Computed values

Task: estimate the WC result for a neutral native Ag interstitial in AgPdRb2F6 (I4/mmm) (30-site supercell).
Answer: density of states within about 0.4 eV of the Fermi level 0.197 states/eV per atom

Q: What does r²SCAN give for MnFeIrAl (R3m)?
A: The density of states within about 0.4 eV of the Fermi level is 0.612 states/eV per atom and the largest spin moment on one atom is 3.662 μB.

Q: What does HSE give for MnWN2 (P63/mmc)?
A: The density of states within about 0.4 eV of the Fermi level is 0.108 states/eV per atom, the spin polarisation near the Fermi level is 14.49 % and the largest spin moment on one atom is 4.101 μB.

Q: What does HSE give for In3GaP4 (Pm-3m) (remark: doubtful: the k-mesh, or the interpolation on it, may be too coarse)?
A: The density of states within about 0.4 eV of the Fermi level is 0.438 states/eV per atom.

Q: What does GGA-PBEsol give for Co8Nb2TaTi (P-4m2)?
A: The density of states within about 0.4 eV of the Fermi level is 1.450 states/eV per atom, the spin polarisation near the Fermi level is -7.16 % and the largest spin moment on one atom is 0.284 μB.

Q: What does GGA-PBEsol give for a neutral H interstitial in TiHf2NbC4 (P2/m) (32-atom cell)?
A: The density of states within about 0.4 eV of the Fermi level is 0.258 states/eV per atom.

Q: What does r²SCAN give for a substitutional As impurity at the Sn site in antiperovskite SnCo3C (substitution level 1/7)?
A: The density of states within about 0.4 eV of the Fermi level is 0.509 states/eV per atom, the spin polarisation near the Fermi level is -35.36 %, the net spin moment of the cell is 21.16 μB and the largest spin moment on one atom is 1.066 μB.

Task: estimate the r²SCAN+SOC result for a neutral Si interstitial in Y3NiIn3Si2 (P31m) (27-atom cell).
Answer: density of states within about 0.4 eV of the Fermi level 0.440 states/eV per atom

Task: estimate the HSE result for a neutral Ru vacancy in CaRuFeSi2 (I-4m2) (25-atom cell) (remark: doubtful: the cells may be in different spin or electronic states, so their differences needn't come from the stated change).
Answer: density of states within about 0.4 eV of the Fermi level 0.328 states/eV per atom

Q: What does r²SCAN give for a substitutional Ge impurity at the Sb site (site 4 of 4) in GaIn5As2Sb4 (Pm) (substitution level 1/8)?
A: The density of states within about 0.4 eV of the Fermi level is 0.477 states/eV per atom.

Task: estimate the r²SCAN result for Cd substituting for Cu in Cu2GeS3 (Imm2) (1 in 10).
Answer: density of states within about 0.4 eV of the Fermi level 0.128 states/eV per atom

Q: What does r²SCAN give for a substitutional Al impurity at the Si site (next to 1 Mo, 5 Si and 4 W) in MoW3Si8 (Cmmm) (substitution level 1/16)?
A: The density of states within about 0.4 eV of the Fermi level is 0.184 states/eV per atom.

Q: What does r²SCAN give for a substitutional Pb impurity at the Ga site in Ga6Ta10C (P-31m) (substitution level 1/12)?
A: The density of states within about 0.4 eV of the Fermi level is 0.405 states/eV per atom.

Q: What does r²SCAN give for Al4Ni2PtCo (P4mm)?
A: The density of states within about 0.4 eV of the Fermi level is 0.393 states/eV per atom, the spin polarisation near the Fermi level is 6.15 % and the largest spin moment on one atom is 0.785 μB.

Task: estimate the PBEsol+D3 result for a neutral vacant Cu site (11-fold site) in Cu2Te (Cmcm) (36-site supercell).
Answer: density of states within about 0.4 eV of the Fermi level 0.402 states/eV per atom

Q: What does TM give for ZrMoGe (Pnma)?
A: The density of states within about 0.4 eV of the Fermi level is 0.478 states/eV per atom.

Q: What does GGA-PBEsol give for RhRu3 (P6_3/mmc)?
A: The density of states within about 0.4 eV of the Fermi level is 0.899 states/eV per atom.

Task: estimate the GAM result for Au5Cu3 (P4/mmm).
Answer: density of states within about 0.4 eV of the Fermi level 0.282 states/eV per atom

Q: What does EV93 give for AuSe6Br2 (P-1) (remark: doubtful: the average over energy may be far from the value at the Fermi level itself, and can even change the other way)?
A: The density of states within about 0.4 eV of the Fermi level is 0.293 states/eV per atom.

Task: estimate the HSE result for a substitutional Sn impurity at the Ga site in GaCuNiPd (I-4m2) (substitution level 1/8).
Answer: density of states within about 0.4 eV of the Fermi level 0.231 states/eV per atom

Q: What does r²SCAN give for a substitutional Ni impurity at the Au site in AlAu2Ca (P6_3/mmc) (doped with 25% nickel)?
A: The density of states within about 0.4 eV of the Fermi level is 0.462 states/eV per atom.

Q: What does GGA-PBEsol give for a neutral vacant N site in AlNbTiN (P-6m2) (32-site supercell)?
A: The density of states within about 0.4 eV of the Fermi level is 0.492 states/eV per atom.

Q: What does r²SCAN+D3(BJ)-ATM give for In12ScSr3 (P4/mmm)?
A: The density of states within about 0.4 eV of the Fermi level is 0.477 states/eV per atom.

Q: What does HSE give for a substitutional Pd impurity at the Ag site (site 3 of 4) in Ag8Ba3 (Immm) (doped with 6.25% palladium)?
A: The density of states within about 0.4 eV of the Fermi level is 0.319 states/eV per atom.

Q: What does r²SCAN+D3(BJ)-ATM give for a neutral vacant O site in Ta4LaO12 (Im-3m) (34-site supercell)?
A: The density of states within about 0.4 eV of the Fermi level is 0.000 states/eV per atom.

Task: estimate the SOGGA result for Bi2CuPt (P-3m1).
Answer: density of states within about 0.4 eV of the Fermi level 0.414 states/eV per atom

Task: estimate the r²SCAN+SOC result for a substitutional Pt impurity at the Ag site in Zn3Ag2Au6 (C2/m) (substitution level 1/6) (remark: doubtful).
Answer: density of states within about 0.4 eV of the Fermi level 0.260 states/eV per atom

Task: estimate the r²SCAN+rVV10 result for ZrTiAs2 (P63mc).
Answer: density of states within about 0.4 eV of the Fermi level 0.439 states/eV per atom

Task: estimate the r²SCAN result for a substitutional Rh impurity at the Al site (site 2 of 2) in D022 Al3Nb (substitution level 1/27).
Answer: density of states within about 0.4 eV of the Fermi level 0.338 states/eV per atom

Task: estimate the HSE result for Sr4SbTe3 (Pm-3m).
Answer: density of states within about 0.4 eV of the Fermi level 0.477 states/eV per atom

Task: estimate the r²SCAN result for a substitutional Ti impurity at the Nb site in SnFeNb6 (Pm-3) (substitution level 1/24).
Answer: density of states within about 0.4 eV of the Fermi level 0.924 states/eV per atom, spin polarisation near the Fermi level 17.39 %, net spin moment of the cell 4.716 μB and largest spin moment on one atom 2.666 μB

Task: estimate the N12 result for AlCuRh14 (P4/mmm).
Answer: density of states within about 0.4 eV of the Fermi level 1.356 states/eV per atom